Computed values

Compound & Functional & Remark & Index of refraction (n) for 1550 nm light \\
\hline
amorphous Ge$_{13}$Sb$_{8}$Se$_{59}$S$_{20}$ & r²SCAN with HSE06's shift & a learned potential made the glass & 2.512 \\
amorphous Ge$_{35}$As$_{33}$Te$_{32}$ & r²SCAN with HSE06's shift & a learned potential made the glass & 4.483 \\